rutile SnO2 [P42/mnm], In on Sn's site next to N on O's site, charge +3, C1 symmetry / RPBE at r2SCAN's lattice / interatomic distance d_N–O from the defect N, averaged over 2 adjacent O atoms 1.369 Å
HfO2 [Pca21], N_{O}–Mg_{Hf} complex, charge +3, at a 3-fold site of O, C1 symmetry / r2SCAN meta-GGA / interatomic distance d_N–O from the defect N, averaged over 2 adjacent O atoms 1.266 Å / net μ_spin 0 μB
cubic Sc2O3 [Ia-3], Vac_{Sc}–N_{O} complex, charge +4, C1 symmetry / HSE06 at r2SCAN's lattice / interatomic distance d_N–O from the defect N, averaged over 2 adjacent O atoms 1.227 Å